Within LDA on r2SCAN+rVV10 geometries, a free-standing (001) slab of tetragonal (P42/nmc) HfO2 with 6 cation layers (indexed on a 3.6 × 3.6 × 5.2 Å cell, with 2 × (O replaced by 2 F) on each face per 25 Å² cell) (remark: not checked against measurements; the bare film is only metastable; it may have no barrier to the lower form; only metastable) is found to have a reaction energy relative to the bare film per O replaced by 2 F, consuming HF and releasing H2O (negative if favorable) of -2.177 eV.
a free-standing (101) film of 8 cation layers cut from polar orthorhombic (Pca21) ZrO2 (polar axis c, with 1 × (OH⁻ added on the positive face and H⁺ added on the negative face) per 37 Å² cell) was studied in PBEsol on r2SCAN+rVV10 geometries (remark: not checked against measurements; the bare film is only metastable), where its H2O uptake energy of the bare film, normalised to the number of charge pairs placed on its faces (negative if favourable) equals -2.963 eV.
Within r2SCAN+rVV10, a free-standing (110) film of 6 cation layers cut from tetragonal (P42/nmc) Hf0.5Zr0.5O2 (indexed on a 3.6 × 3.6 × 5.2 Å cell, Hf and Zr in alternate planes, with 2 × (O added as a peroxide) on each face per 26 Å² cell) (remark: not checked against measurements; the bare film is only metastable; it may have no barrier to the lower form; only metastable) is found to have a ΔE per O added as peroxide (from bare film + O2, ΔE < 0 favourable) of -0.174 eV and an IE shift vs. bare film (from bulk Ev, avg. of both faces) of 0.31 eV.